First-principles data

Compound, Space group, System, Method, Remark, Result
free pair of neutral boron and cesium atoms, -, "lowest electronic state found, unrestricted calculation", scalar-relativistic MP2, unlike r2SCAN's, number of unpaired electrons (nα − nβ) at r = 0.35 Å 0.00; number of unpaired electrons (nα − nβ) at r = 0.6 Å 0.00
Me-amd adsorbed on Al-terminated θ-CuAl2(001) precovered with 10.9 Al per nm², -, "1.46 nm² cell, Me-amd: N,N'-dimethylacetamidinate", rev-vdW-DF2, -, net Bader charge of the adsorbate -0.94 e; adsorption-induced work function shift Δφ -0.89 eV; largest harmonic frequency of the adsorbed species 3068 1/cm
2×1-reconstructed (100) face of germanium with one hydrogen atom chemisorbed on every dimer atom, -, "band of the rock of CH3 bonded to C (mixed with the rock of CH2 bonded to C and N; the 3rd highest in wavenumber of 4 such; one mode per cell) at the reacting site after the step Ge-H* + Hf(NEtMe)4 → Ge-Hf(NEtMe)3* + HNEtMe, 1.3 nm² per periodic cell", rev-vdW-DF2, the product may have lower forms, ω_harm 771 1/cm
gas-phase electron-impact dissociative ionization MoH2F4 + e⁻ → H⁺ + MoHF4 + 2e⁻, -, -, PBE0-D3(BJ)//ωB97X-D3(BJ), not checked against measurements, thermochemical onset at 0 K 15.12 eV
bare amorphous HfO2, -, "MoCl5 adsorbed, 1.19 nm² cell", transition-state theory on optB88-vdW//r²SCAN+rVV10, not checked against measurements; one patch of a glass that a learned potential made, Arrhenius Ea for molecular desorption at 250 °C 2.93 eV; log10 of the rate constant for non-dissociative desorption in s⁻¹ at 150 °C -16.4; log10 of the rate constant for non-dissociative desorption in s⁻¹ at 250 °C -9.7; log10 of the rate constant for non-dissociative desorption in s⁻¹ at 350 °C -5.2; log10 of the rate constant for non-dissociative desorption in s⁻¹ at 450 °C -1.9
amorphous Si3N4 surface with 4.3 NH2 nm⁻² and 4.3 NH nm⁻², -, "reaction N-H* + HfCpCl3 → N-Hf(C5H5)Cl2* + HCl (HfCpCl3 = trichloro(cyclopentadienyl)hafnium) at a full inhibitor layer of acetic acid (bound by AcOH + NH2* → C2H3O2* + NH3; 4.3 per nm²), less one molecule per cell,, in-plane cell area 1.16 nm²", r²SCAN+rVV10, not checked against measurements; its edge-sharing tetrahedra may be unusually reactive; one patch of a glass that a learned potential made; the slab has a lower form, "apparent barrier (transition state vs. separated reactants) 0.17 eV; activation energy Ea referenced to the adsorbed state 1.64 eV; inhibitor-induced shift in transition-state energy (inhibited minus uninhibited surface, each at its best site) 0.82 eV; reaction energy from the separated reactants to the adsorbed products 0.17 eV; reaction energy from the separated reactants to the separated products -0.07 eV"
an isolated pair of neutral Be and V atoms, -, "lowest electronic state found, the interaction energy over the bare nuclei's repulsion", scalar-relativistic r²SCAN, not checked against measurements; r2SCAN's free V atom has a configuration that isn't the lowest in CCSD(T), φ(r = 1.2 Å) 0.00750; φ(r = 1.3 Å) 0.00595; φ(r = 1.4 Å) 0.00431; φ(r = 1.5 Å) 0.00298; φ(r = 1.6 Å) 0.00181; φ(r = 1.8 Å) 0.000178
"free-standing defect-free graphene with one Ni adatom, at 6% biaxial tensile strain", -, at its final position after adsorption, r²SCAN+rVV10, this method missed its lab check, atom-to-midplane distance of the sheet 1.40 Å
aqueous equilibrium [Bi(H2O)8]³⁺ + C6H5O7³⁻ ⇌ [Bi(C6H5O7)(H2O)4] + 4 H2O, -, "ligand, in any protonation state: citrate", LC-ωPBE-D3(BJ)/SMD//B3LYP-D4 with no outer waters, the same calculation in ωB97M-V/SMD missed its lab check; the method's mean absolute error on like measurements is 8.8 log units, log10 of the association constant at 25 °C 34.5
"ZrO2:Sc (Pca2₁, 6.25% cation-site substitution, 1.56% of O sites vacant for charge balance)", -, "(111) film with εxx = εyy = -3% in the film plane, one quasirandom Zr30Sc2O63 supercell, monodomain, index 1 for the long axis, index 3 for the polarization direction relative to fluorite", DFT (PBEsol), not checked against measurements, C44 77 GPa; C55 84 GPa; C66 118 GPa
elementary step Al(CH3)3I* → Al(CH3)2I* + CH3* on Al-terminated γ-phase TiAl(110), -, -, RPBE//rev-vdW-DF2, "only an estimate, as no saddle converged; a reactant or product has no intact minimum; further bonds break past the saddle", "intrinsic activation energy of the surface step, from the adsorbed reactant 0.40 eV"
clean (0001) surface of ruthenium versus AlN(0001) with 3/4 ML of NH2 and 1/4 ML of NH3 bound atop the surface Al atoms, -, "initial uptake of (2,4-dimethylpentadienyl)(ethylcyclopentadienyl)ruthenium with no inhibitor, precursor pressure of 10 Pa", transition-state theory on optB88-vdW//r²SCAN+rVV10 (no better than guessing on published processes), "r2SCAN+rVV10 missed its lab check on sticking probabilities; first steps on ideal surfaces, not a film's selectivity; this approach missed its lab check on selectivity; uptake on AlN may be too high; uptake on Ru(0001) may be too high", log10 of the uptake rate ratio of Ru(0001) to AlN at 150 °C 25.0; log10 of the uptake rate ratio of Ru(0001) to AlN at 250 °C 21.2; log10 of the uptake rate ratio of Ru(0001) to AlN at 350 °C 18.6
gas-phase dissociative electron attachment e⁻ + Te(iPr) → Te + iPr⁻, -, -, PBE0-D3(BJ)//ωB97X-D3(BJ), not checked against measurements; a structure keeps a stray imaginary mode, thermochemical onset at 0 K 2.47 eV
the product complex of the gas-phase ligand exchange MoOCl4 + AlH(CH3)2 → MoH(O)Cl3 + Al(CH3)2Cl, -, singlet, ωB97X-D3(BJ), -, distance between the Al and Cl atoms that become bonded in the reaction 2.24 Å; Mayer bond order of the Al–Cl bond formed in the reaction 0.70
NiCl2(10-14) slab, -, "reaction Ni(dmae)2* → Ni vacancy + Ni(dmae)2(g) (dmae = 2-dimethylaminoethoxide) at a top Ni atom (originally bonded to 5 Cl), 1.44 nm² slab cell", r²SCAN+rVV10, not checked against measurements; another spin state is close in energy, etch product desorption energy 4.11 eV
adsorbed Ru(C2H5)(CO)2 on Ru(0001), -, -, rev-vdW-DF2, this method missed its lab check, formation energy w.r.t. Ru(s) + CH4(g) + H2O(g) + H2(g) 3.56 eV
fluorinated bixbyite In2O3(111) (3.4 bridging F/nm²) after adsorption of 0.6 HF/nm², -, 1.78 nm² slab cell, rev-vdW-DF2//r²SCAN+rVV10, -, "vacuum level offset between the modified and unmodified surfaces (modified minus unmodified), referenced to the bulk-like region of the slab -0.15 eV"
amorphous Al2O3 with 7.2 F atoms/nm², -, "surface Al atom (bonded to F and 4 O, and to Cl of the adsorbate; 1.8 Å below the adsorbate-free surface's top heavy atom) beside intact adsorbed HCl, adsorbed at a surface density of 0.90 × 10¹⁴ per cm²", r²SCAN ΔSCF on r²SCAN+rVV10 geometries, "its lab check passed, but had no case like this; one small patch, and a learned potential made the glass; the surface is metastable, as it has a lower form; its calibration, in a metal, may not carry over; a bond of the surface opens", BE(Al 2p3/2) relative to E_vac of the surface prior to adsorption (single-line experimental calibration) 81.93 eV
F-terminated Si(111) with one F per top-layer Si atom, -, "etch step (*Si)3Si• + CH3Cl(g) → (*Si)3SiCl + CH3(g) (the dangling bond taking Cl from CH3Cl), 1.15 nm² slab cell", rev-vdW-DF2//r²SCAN+rVV10, not checked against measurements, "initial-state adsorption energy E_ads (negative values indicate binding) -0.33 eV; reaction energy from the separated reactants to the separated products -0.33 eV; reaction energy from the separated reactants to the adsorbed products, before desorption -0.43 eV; desorption energy of the gaseous reaction product 0.10 eV"
CaCu2Sn2, "C2/m, no. 12", "r²SCAN geometry, b < c < a setting", HSE06 + Boltzmann transport with a constant relaxation time, the same calculation in r2SCAN missed its lab check on Hall coefficients for a constant mean free path, "orientation-averaged normal Hall coefficient at 295 K (low field, negative for n-type conduction) 1.58 ×10⁻¹⁰ m³/C"
N on O's site in amorphous In-Ga-Zn oxide (In:Ga:Zn = 4:1:1), -, "at an O site originally bonded to Ga at 2.00 Å, Zn at 2.07 Å, In at 2.27 Å, In at 2.30 Å", HSE06 (relaxed in HSE06), "a learned potential made the glass; not checked against measurements, and a related check on crystals missed; one site in one model; includes a lasting rearrangement of the glass", effective electron correlation energy (U) -0.65 eV
product-side complex on the gas-phase silylation pathway from MoF5 + SiH4 to Mo(SiH3)F4 + HF, -, doublet state, ωB97M-V//ωB97X-D3(BJ), not checked against measurements, H − H(separated reactants) at 298 K 39.1 kJ mol⁻¹
t-Hf0.5Zr0.5O2:La (P42/nmc) with 6.25% La on the cation sublattice and 1.56% charge-compensating V_O on the O sublattice, -, "epitaxially strained to the (111) plane of the polar phase at -3% biaxial strain, in its own lowest-energy orientation, single Hf15Zr15La2O63 SQS", r²SCAN+rVV10, "this method missed its lab check; the tetragonal cell is distorted, and is tetragonal only on average; functionals disagree widely", "tr(ε^S)/3 (static, relative) 131.6; static κ normal to the film at fixed strain, fourfold axis about 55° off the film normal 231.4; lowest principal static dielectric constant at constant strain 18.6; intermediate principal value of the clamped static dielectric tensor 35.9; largest principal static dielectric constant at fixed strain 340.4"
"Ta_Nb point defect in R3c LiNbO3, located at the 180° domain wall with wall plane (11-20)", -, "Y wall, defect charged 0, at (0.5, 0.5, 0.5) of the rhombohedral cell of the unpolarized parent, 82 Å² of wall for each defect", PBEsol on r²SCAN+rVV10 geometries, not checked against measurements, "defect binding energy at the domain wall, where positive values favor binding 0.036 eV; abs(E_domain 1 − E_domain 2) of the defect 0.001 eV"